Simulation summary

| Crystal | Functional | Remark | Energy of the substitutional Mn above the most stable state of Mn there [eV] | Energy of the pair of substitutional Mn and a vacancy on Cu sites above the most stable state of Mn there [eV] | Energy of the Mn interstitial or interstitialcy above the most stable state of Mn there [eV] |
|---|---|---|---|---|---|
| Mn diffusion along the Σ19 (331)[1-10] symmetric tilt grain boundary in fcc Cu | PBEsol | the same calculation in r2SCAN missed its lab check | 0.00 | 0.59 | 0.76 |